Calculated properties

Crystal, Space group, Functional, Remark, Energy relative to the ordered Pmn21 structure [meV per atom]
Zn₄SSe₃, "Pmc2₁, No. 26", CAM-B3LYP, doubtful: it includes the strain energy of another functional's geometry, 0.746
MgHF, "I4₁md, No. 109", DFT (r2SCAN), -, -3.245
PdPtB, Fdd2, vdW-DF-cx, doubtful: it includes the strain energy of another functional's geometry, -9.356
Cu₃AsS₄, "Pc, No. 7", DFT-LDA, doubtful: it includes the strain energy of another functional's geometry, 66.97